First-principles data

Compound	Case	Method	Remark	Result
clean monoclinic HfO$_{2}$($\bar{1}$11) surface	one impact of a neutral 25 eV Ar atom, incident 30° off normal, on a line 0.55 Å from Hf 1.2 Å below the top and 1.68 Å from O 0.6 Å below the top, slab at 0 K	r2SCAN molecular dynamics	not checked against measurements; one trajectory, not a mean	number of the slab's bonds left broken 0.00
(100) face of TiN with no adsorbed species	one impact of a neutral 15 eV Ar atom, incident along the normal, aimed at a point 0.1 Å from the highest Ti atom, on a line that passes 0.10 Å from Ti 0.2 Å below the top and 0.10 Å from N 2.2 Å below the top, slab at 0 K	r2SCAN molecular dynamics	not checked against measurements; one trajectory, not a mean	number of the slab's bonds left broken 0.00
pristine Si(100) in the p(2×2) asymmetric-dimer structure	one impact of a neutral 25 eV Ar atom, incident at 75° from the normal, on a line that passes 0.90 Å from Si at the top and 1.96 Å from Si 0.7 Å below the top, slab at 0 K	r2SCAN molecular dynamics	not checked against measurements; one trajectory, not a mean	number of the slab's bonds left broken (between the atoms that remain, after relaxing) 0.00
reconstructed variant of F-bearing amorphous SiO$_{2}$	one impact of a neutral 15 eV Ar atom, incidence along the surface normal, lateral distance 0.56 Å to the F atom 1.4 Å below the top and 0.92 Å to the Si atom 2.3 Å below the top, slab temperature 0 K	r2SCAN molecular dynamics	not checked against measurements; one trajectory, not a mean; a learned potential made the glass	number of the slab's bonds left broken (between the atoms that remain, after relaxing) 0.00; number of new bonds in the slab (between the atoms that remain, after relaxing) 0.00